Calculations on ScInS<sub>2</sub> in R3m (at 3 GPa) with optB86b-vdW (remark: doubtful: the gap is so narrow that the bands may be crossed or inverted) yield a calculated E<sub>g</sub>^dir of 1.389 eV.